Computed values

At the r2SCAN level, an O atom (bonded to 2 Ga and 1 Zn; 3.72 Å from the defect) at interstitial H (charge +1; as a hydroxyl; nearest metals In at 2.6 Å, Zn at 2.7 Å, Zn at 2.7 Å, Zn at 2.7 Å and Ga at 3.3 Å) in amorphous InGaZnO4 of low density (5.24 g/cm³) (remark: not checked against measurements; a learned potential made the glass; without the cell's charged background, about 0.2 eV higher per unit of positive charge; with the core hole its sign may differ) shows an initial-state O 1s binding-energy shift (relative to its element's mean in the defect-free film) of -0.10 eV and an initial-state O 1s binding-energy shift (relative to the same atom without the defect) of 0.09 eV.